1. Ta3Cr2Mo4 (P-3m1): MACE-MPA-0 (machine-learned potential) (remark: without LO-TO splitting) highest zone-center phonon frequency 227 cm-1